DFT results

nitrogen substituting for oxygen in amorphous indium gallium zinc oxide (In:Ga:Zn = 5:1:3), at an O site originally bonded to Ga at 1.92 Å, Zn at 2.14 Å, In at 2.26 Å, In at 2.28 Å / HSE06 (relaxed in HSE06) (remark: a learned potential made the glass; not checked against measurements, and a related check on crystals missed; one site in one model) / donor ionization energy (+1/0): 0.15 eV / (0/-1) charge transition level below the CBM: 1.16 eV / (+1/-1) charge transition level above the VBM: 1.50 eV / (+1/0) charge transition level above the VBM: 2.01 eV / acceptor ionization energy (0/-1): 1.00 eV
gaseous BMe(AsH3), name: (arsine)(methyl)boron / ωB97M-V//ωB97X-D3(BJ) (remark: a ground state's spin is unsure) / ground-state 2S + 1 value: 1
pair of neutral In and La atoms in vacuum, lowest electronic state found / scalar-relativistic r²SCAN / energy separation of the two lowest-lying electronic configurations found at an internuclear distance of 0.35 Å: 0.14 eV / energy separation of the two lowest-lying electronic configurations found at an internuclear distance of 0.6 Å: 0.11 eV / energy separation of the two lowest-lying electronic configurations found at an internuclear distance of 0.7 Å: 0.79 eV / energy separation of the two lowest-lying electronic configurations found at an internuclear distance of 0.8 Å: 0.44 eV / energy separation of the two lowest-lying electronic configurations found at an internuclear distance of 1 Å: 0.41 eV / energy separation of the two lowest-lying electronic configurations found at an internuclear distance of 1.1 Å: 0.93 eV
ZnO(10-10) (wurtzite, clean surface), N atom (in C6H18HfN3; bonded to 2 C and Hf) of the adsorbed product of the step Hf(NMe2)4 → Hf(NMe2)3* + NMe2*, coverage 0.75 per nm² / PBEsol ΔSCF on r²SCAN+rVV10 geometries (remark: not checked against measurements; the product may have lower forms) / N 1s BE shift from N attached to 2 C and one Hf in TDMAHf vapor: -0.06 eV
excess Rh atom in non-crystalline HfSiO<sub>4</sub>, charge +3, Fermi level at mid-gap, mean over cells' lowest sites / HSE06 on r²SCAN geometries (remark: not checked against measurements; a learned potential made the glass) / solution energy with a gas-phase Rh atom as reference: -0.82 eV
reaction tmeda* → CH3N(CH3)CH2CHN(CH3)CH3* + H* on Co(0001), tmeda: tetramethylethylenediamine / rev-vdW-DF2 / stretched C-H bond length in the TS geometry (bond breaking): 1.65 Å / rigid-slab imaginary frequency at the first-order saddle point, given as a positive number: 797 1/cm / net Bader charge on the adsorbate in the activated complex: -0.05 e / zero-point energy contribution to the forward activation barrier: -0.21 eV
indium gallium zinc oxide (InGaZnO<sub>4</sub>) [P2/m], Al-O pair (Al<sub>Ga</sub>–O<sub>i</sub>), Ga and Zn ordered in rows, charge +2, C1 symmetry / RPBE at r²SCAN's lattice / interatomic distance d_O–O from the defect O, averaged over 2 adjacent O atoms: 1.476 Å / mean Al–O distance (defect Al to 3 O neighbours): 1.791 Å
formation of AlI* and acac* from Al(acac)I* on the Al/Ni-terminated (110) face of NiAl, acac: acetylacetonate / harmonic transition-state theory on RPBE//rev-vdW-DF2 / decadic logarithm of the forward rate coefficient in s⁻¹ at 200 °C: -0.8 / decadic logarithm of the forward rate coefficient in s⁻¹ at 300 °C: 1.4 / decadic logarithm of the forward rate coefficient in s⁻¹ at 400 °C: 3.0 / log10 k<sub>b</sub> (s⁻¹ per site, unit coverages) at 300 °C: 9.2
SiCl3 adsorbed on Si-terminated ZrSi2(021) (axes c < a < b) / rev-vdW-DF2 (remark: this method missed its lab check) / energy of formation from HCl(g), SiH<sub>4</sub>(g) and H<sub>2</sub>(g): -3.53 eV
wurtzite GaN with Zn on 4.17% of the cation sites and Ta on 2.08% of the cation sites, stress-free, one quasi-random Ga45Zn2TaN48 cell / r²SCAN+rVV10 (remark: not checked against measurements) / ε<sub>11</sub>^S (static, ⊥ c): 9.85 / static relative permittivity ε<sub>r</sub> along c at constant strain: 11.02
Si–O bond cleavage in Si(OH)<sub>3</sub>-OGa(OH)<sub>2</sub>(H<sub>2</sub>O) (gallium silicate cluster model) by H<sub>3</sub>PO<sub>4</sub> in aqueous solution, 3 further explicit waters, etchant at 1 mol/L, associative path / ωB97M-V/SMD//B3LYP-D4 (remark: this method missed its lab check; in ωB97M-V/SMD it lies below a neighboring minimum, so is no barrier from that side; includes the metal's uptake of water; the metal may hold too few waters; forms with a further bridge, which can be much lower, were left out) / free energy of the second transition state (Si–O bond breaking) relative to the isolated reactants at 25 °C: 30.4 kJ mol⁻¹
reaction Ru(tmm)(CO)3(g) + SiH3CH3(g) → RuSi(s) + 5/3 CH3CCH(g) + 3 CO(g) + 8/3 H2(g), tmm: trimethylenemethane / optB88-vdW//rev-vdW-DF2 (remark: this method missed its lab check, putting depositions too far uphill) / electronic contribution to the reaction energy: 4.51 eV / Gibbs reaction energy at 200 °C, all gases at 1 bar each: 0.43 eV / Gibbs reaction energy at 300 °C, all gases at 1 bar each: -0.31 eV / Gibbs reaction energy at 400 °C, all gases at 1 bar each: -1.05 eV